Simulation summary

We ran DFT-PBEsol on lutetium-doped ZrO2 in the polar Pca2_1 phase, Lu on 6.25% of cation sites with compensating V_O on 1.56% of O sites ((001) film at -2% biaxial strain, one quasi-random Zr30Lu2O63 cell, uniform polarization reversal with the polar and spacer layers swapping roles) (remark: the same calculation in r2SCAN+rVV10 missed its lab check; real films switch at far lower fields) and found that its intrinsic coercive field from max. dE/dP along the path, forward switching is 8.2 MV/cm and its intrinsic coercive field for backward switching, from the steepest slope of the energy path is 6.2 MV/cm. We ran DFT (LDA) on polar orthorhombic (Pca21) Hf0.5Zr0.5O2 with N on 3.12% of the anion sites and compensating vacancies on 1.56% of the O sites ((001) film at 0% biaxial strain, one quasi-random Hf16Zr16O61N2 cell, uniform polarization reversal through the tetragonal structure) (remark: the same calculation in r2SCAN+rVV10 missed its lab check; the tetragonal structure is distorted; real films switch at far lower fields) and found that its intrinsic coercive field from max. dE/dP along the path, forward switching is 13.7 MV/cm and its intrinsic coercive field for backward switching, from the steepest slope of the energy path is 10.5 MV/cm. When strontium-doped Hf0.5Zr0.5O2 in the polar Pca2_1 phase, Sr on 3.12% of cation sites with compensating V_O on 1.56% of O sites ((111) film at +2% biaxial strain, one quasi-random Zr16Hf15SrO63 cell, uniform polarization reversal with oxygen crossing the cation planes, through Pbcm) is calculated with DFT-PBEsol (remark: the same calculation in r2SCAN+rVV10 missed its lab check; real films switch at far lower fields), the intrinsic coercive field from max. dE/dP along the path, forward switching is 18.5 MV/cm and the intrinsic coercive field for backward switching, from the steepest slope of the energy path is 16.5 MV/cm. We ran r2SCAN+rVV10 on barium-doped Hf0.5Zr0.5O2 in the polar Pca2_1 phase, Ba on 3.12% of cation sites with compensating V_O on 1.56% of O sites ((111) film at -2% biaxial strain, one quasi-random Zr16Hf15BaO63 cell, uniform polarization reversal with oxygen crossing the cation planes, through Pbcm) (remark: this method missed its lab check; real films switch at far lower fields) and found that its intrinsic coercive field from max. dE/dP along the path, forward switching is 15.7 MV/cm and its intrinsic coercive field for backward switching, from the steepest slope of the energy path is 17.9 MV/cm. When Zn/Zr co-substituted wurtzite AlN with cation-site fractions of 8.33% Zn and 8.33% Zr ((0001) film at +2% biaxial strain, one quasi-random Al40Zn4Zr4N48 cell, uniform polarization reversal through the layered hexagonal structure) is calculated with r2SCAN+rVV10 (remark: this method missed its lab check; real films switch at far lower fields), the intrinsic coercive field from max. dE/dP along the path, forward switching is 22.9 MV/cm and the intrinsic coercive field for backward switching, from the steepest slope of the energy path is 23.2 MV/cm. When cation–anion codoped Pca2₁ ZrO2 (Al on 6.25% of cation sites, H on 3.12% of anion sites) (stress-free, one quasi-random Zr30Al2O62H2 cell, uniform polarization reversal with the polar and spacer layers swapping roles) is calculated with DFT-r2SCAN (remark: the same calculation in r2SCAN+rVV10 missed its lab check; real films switch at far lower fields), the intrinsic coercive field from max. dE/dP along the path, forward switching is 7.9 MV/cm and the intrinsic coercive field for backward switching, from the steepest slope of the energy path is 3.1 MV/cm. We ran DFT-r2SCAN on cation–anion codoped Pca2₁ Hf0.5Zr0.5O2 (Y on 6.25% of cation sites, H on 3.12% of anion sites) (stress-free, one quasi-random Hf15Zr15Y2O62H2 cell, uniform polarization reversal with the polar and spacer layers swapping roles) (remark: the same calculation in r2SCAN+rVV10 missed its lab check; another path to the same state is lower; real films switch at far lower fields) and found that its intrinsic coercive field from max. dE/dP along the path, forward switching is 14.3 MV/cm and its intrinsic coercive field for backward switching, from the steepest slope of the energy path is 10.4 MV/cm.